Formula, Case, Method, Remark, "Adsorption energy of the intact molecule, negative when bound [eV]"
"OH-covered Cu2O(100) (5.6 bridging OH per nm²), a model for native Cu oxide", "tricarbonyl(trimethylenemethane)ruthenium adsorbed on a full inhibitor layer of 3-hexyne (bound by hexyne + H* → C6H11*; 2.8 per nm²), less one molecule per cell,, surface cell area 1.43 nm²", HSE06-D3(BJ)//r2SCAN+rVV10, not checked against measurements, -0.90
bare (110) face of tungsten, "MoCl5 adsorbed on a full inhibitor layer of dichlorodimethylsilane (bound by SiMe2Cl2 → SiC2H6* + 2 Cl*; 2.0 per nm²), less one molecule per cell,, surface cell area 1.48 nm²", optB88-vdW//r2SCAN+rVV10, "not checked against measurements; the inhibitors move aside, over an unknown barrier", -6.06
amorphous SiO2 with 4.1 OH per 100 Å² of surface, "tricarbonyl(1,3-cyclohexadiene)ruthenium adsorbed on a full inhibitor layer of bis(dimethylamino)dimethylsilane (bound by SiMe2(NMe2)2 + H* → SiC4H12N* + C2H7N; 2.1 per nm²), less one molecule per cell,, surface cell area 1.45 nm²", optB88-vdW//r2SCAN+rVV10, not checked against measurements; one patch of a glass that a learned potential made; the reference layer relaxed to a lower form; the slab has a lower form, -0.93
a-Si3N4 with 4.3 NH2/nm² and 4.3 NH/nm², "Mo(CO)6 adsorbed on a full inhibitor layer of acetylacetone (enol) (bound by Hacac + NH2* → C5H7O2* + NH3; 3.4 per nm²), surface cell area 1.16 nm²", HSE06-D3(BJ)//r2SCAN+rVV10, not checked against measurements; one patch of a glass that a learned potential made; the slab has a lower form, -0.50
amorphous TiO2 with 4.1 OH per 100 Å² of surface, "(dimethylamino)trimethylsilane adsorbed, surface cell area 1.46 nm²", optB88-vdW//r2SCAN+rVV10, not checked against measurements; one patch of a glass that a learned potential made, -1.27
bare (001) face of TiSi2 in the C54 structure (Strukturbericht notation), "H2O adsorbed on a full inhibitor layer of (dimethylamino)trimethylsilane (bound by SiMe3(NMe2) → SiC3H9* + C2H6N*; 1.3 per nm²), surface cell area 1.57 nm²", r2SCAN+rVV10, this method missed its lab check on layers' densities and losses; the slab has a lower form, -0.69
bare Cu(111), "RuO4 adsorbed on a full inhibitor layer of pyrrole (bound by pyrrole → C4H4N* + ½ H2; 4.0 per nm²), 1.48 nm² cell", optB88-vdW//r2SCAN+rVV10, not checked against measurements, -2.51
amorphous Al2O3 with 7.2 OH per 100 Å² of surface, "Mo(CO)6 adsorbed on a full inhibitor layer of benzotriazole (bound by benzotriazole + OH* → C6H4N3* + H2O; 3.6 per nm²), surface cell area 1.11 nm²", HSE06-D3(BJ)//r2SCAN+rVV10, not checked against measurements; one patch of a glass that a learned potential made; the slab has a lower form, -0.64
bare (0001) face of ruthenium, "tricarbonyl(trimethylenemethane)ruthenium adsorbed on a full inhibitor layer of butylamine (bound by BuNH2 → C4H10N* + ½ H2; 2.5 per nm²), surface cell area 1.57 nm²", optB88-vdW//r2SCAN+rVV10, not checked against measurements; it binds more strongly between the inhibitors, -0.81
bare (110) face of molybdenum, "MoCl5 adsorbed on a full inhibitor layer of aniline (bound by aniline → C6H6N* + ½ H2; 2.6 per nm²), surface cell area 1.54 nm²", rev-vdW-DF2//r2SCAN+rVV10, "not checked against measurements; the adsorbed precursor is ionized, so this holds only at about one per cell", -1.84
amorphous HfO2 with 6.7 OH per 100 Å² of surface, "MoO2Cl2 adsorbed, surface cell area 1.19 nm²", r2SCAN+rVV10, not checked against measurements; one patch of a glass that a learned potential made, -1.92
bare (111) face of platinum, "Mo(C6H6)2 adsorbed, surface cell area 1.07 nm²", rev-vdW-DF2//r2SCAN+rVV10, this method missed its lab check on desorption; crowded by its periodic images; its electronic state is in doubt; the adsorbed molecule has a nearly broken bond, -2.91